| crystal | case | functional | remark | Ru 3d5/2 BE (vs. E_F, one-point calibration to experiment) [eV] | XPS chemical shift of Ru 3d5/2 from the substrate component [eV] |
|---|---|---|---|---|---|
| O-precovered Ru(0001) (0.25 ML, hcp sites, 2×2) | surface Ru atom (bonded to 9 Ru, and to N of the adsorbate; 1.2 Å below the adsorbate-free surface's top heavy atom) beside intact adsorbed MeNH2, coverage 0.99 per nm² | PBEsol ΔSCF on r2SCAN+rVV10 geometries | its lab check passed, but had no case like this | 279.76 | -0.23 |